Task: estimate the DFT-r2SCAN result for MnIrCa2O6 (P21/c, No. 14).
Answer: magnetic moment 0.35 μ_B/atom

Task: estimate the DFT-PBEsol result for γ-TiAl (P4/mmm) (+2.4% biaxial strain in the (100) plane, other dimensions held).
Answer: lowest zone-center optical phonon frequency (negative if imaginary) 248.5 1/cm

Task: estimate the DFT (LDA) result for WMoO5 (Amm2) (+3.6% biaxial strain in the (001) plane).
Answer: atomic volume 13.5 Å³ per atom

Task: estimate the DFT-PBE result for VMoS5 (I4mm) (at 4 GPa).
Answer: a 6.212 Å, lattice parameter c 10.27 Å, crystallographic density Dx 2.574 g/cm^3, average nearest-neighbor distance ⟨dNN⟩ 2.167 Å, min. S–1NN distance 2.093 Å and maximum distance from S to its first-shell neighbors 2.274 Å

Q: What does PET-OMat-S (machine-learned potential) give for a two-dimensional (2D) nanosheet of PbCl2 (+1.5% in-plane biaxial strain) (remark: without LO-TO splitting)?
A: The ω_max(Γ) is 166 1/cm.

Task: estimate the CHGNet 0.3.0 (machine-learned potential) result for Sn2SSe (R-3m, No. 166).
Answer: atomic volume 26.4 Å³ per atom

Q: What does DFT-PBE give for stishovite (SiO2) (P42/mnm)?
A: The crystallographic density Dx is 4.133 g/cm^3, the average nearest-neighbor distance ⟨dNN⟩ is 1.775 Å, the a is 4.234 Å, the lattice parameter c is 2.693 Å and the ⟨d⟩ from the Si site to its 6 NNs is 1.796 Å.
In experiments on SiO2 (P42/mnm), the density is 4.3 g/cm³ (stishovite) and a = 4.18 Å (stishovite, 296 K, X-ray diffraction).

Task: estimate the PBE+D3(BJ) result for cubic SnP (+1.5% axial strain in the [001] direction).
Answer: atomic volume 21.7 Å³ per atom